First-principles data

Q: What does r2SCAN give for In4Al2P3SbAs2 (R3)?
A: The density is 4.666 g/cc, the nearest-neighbor distance averaged over all atoms is 2.526 Å, the lattice parameter a is 7.231 Å, the unit-cell edge length c is 20.69 Å, the mean interatomic distance between arsenic and its 4 nearest neighbouring atoms is 2.567 Å and the mean interatomic distance between antimony and its 4 nearest neighbouring atoms is 2.731 Å.

Q: What does r2SCAN+D3(BJ) give for a neutral vacant Zn site in mercury zinc oxide Hg2ZnO3 (Cmc21) (simulation box of 36 atoms) (remark: doubtful: the moment doesn't fit the electron count, so bands are partly filled on this k-mesh)?
A: The calculated E_LUMO − E_HOMO is 0.000 eV.

Q: What does r2SCAN give for H substituting for O (site 1 of 3) in Sr2MgMoO6 (P-1) (1 in 24) (remark: doubtful: the moment doesn't fit the electron count, so bands are partly filled on this k-mesh)?
A: The total magnetic moment per cell is 0.779 Bohr magnetons and the max. atomic spin moment m_s is 0.165 Bohr magnetons.

Task: estimate the r2SCAN result for a neutral Al-on-Y antisite defect in yttrium scandium aluminum nitride YSc2AlN4 (R-3m) (simulation box of 32 atoms).
Answer: avg. 1NN radial relaxation around the defect (+ outward, − inward) -0.114 Å and largest displacement of a host atom 0.114 Å